Computed values

- Cr2CdC (R3m): MACE-MPA-0 (machine-learned potential) average volume per atom 13 Å3/atom
- CdAuF5 (P-1), -1.5% biaxial strain in the (001) plane: PET-OMat-S+D3(BJ) (machine-learned potential) average volume per atom 16 Å3/atom
- CuAl8 (I4/mmm), +1% biaxial strain in the (001) plane: MACE-MPA-0 (machine-learned potential) average volume per atom 16 Å3/atom
- AlB4N3P2 (R3m): DFT-PBEsol average volume per atom 9 Å3/atom